Within r2SCAN, K3B6O10Br in R3m is found to have a theoretical band-gap energy of 5.93 eV.
SbTe3 in P-3m1 was studied in optB86b-vdW, where its atomic volume equals 33.1 Å3/atom.